Simulation summary

HSE06 on r²SCAN+rVV10 geometries run on WS2 multilayer of 6 layers in the AbA BcB CaC BcB CaC BcB stacking order, stacking listed bottom to top, anions in uppercase (remark: not checked against measurements) finished: share of the valence band maximum on layer 6 from the bottom = 4 %, conduction band minimum relative to the vacuum above (at K) = -3.847 eV, share of the conduction band minimum on layer 1 from the bottom = 100 %, share of the conduction band minimum on layer 2 from the bottom = 0.00 %, share of the conduction band minimum on layer 3 from the bottom = 0.00 %, share of the conduction band minimum on layer 4 from the bottom = 0.00 %